Calculated properties

compound, case, method, remark, segregation energy from a substitutional site in bulk Ir (negative if bound) (most stable site) [eV]
Ta at the Σ3 (112)[1-10] symmetric tilt grain boundary in fcc Ir, one solute atom per 0.72 nm², r2SCAN meta-GGA, this method missed its lab check, 0.17